Computed values

Q: What does DFT-r2SCAN give for the (110) surface plane of Ir-Au-Zn compound Ir₂AuZn₃ (Cmmm) (terminated by Au over Zn)?
A: The work function Φ is 4.71 eV.

Q: What does DFT-r2SCAN give for the (101) surface plane of Ca-Zn compound Ca₅Zn₃ (I4/mcm) (terminated by Ca over Zn)?
A: The work function Φ is 2.82 eV.

Task: estimate the DFT-r2SCAN result for the (110) surface of Rh2MnAl (Fm-3m) (ending in Rh2MnAl over Rh2MnAl).
Answer: work function Φ 4.62 eV

Task: estimate the DFT-r2SCAN result for the (101) surface plane of strontium gold silicide SrAuSi₃ (I4mm) (terminated by half a layer of Si over Au).
Answer: work function Φ 4.54 eV

Task: estimate the DFT-r2SCAN result for the (001) surface of Sc3CuS (Cmcm) (ending in half a plane of Sc over S).
Answer: work function Φ 3.69 eV

Task: estimate the DFT-r2SCAN result for the (0001) surface of Hf8C5N3 (R-3m) (ending in 2 N (out of CN3) over 4 Hf).
Answer: work function Φ 5.06 eV

Task: estimate the DFT-r2SCAN result for a rock-salt LuSe(110) slab (Fm3̄m) (terminated by LuSe over LuSe).
Answer: work function Φ 3.36 eV

Task: estimate the DFT-r2SCAN result for the (010) surface of Ni8GeSi7 (P-1) (ending in Ni over Si and Ge).
Answer: work function Φ 4.66 eV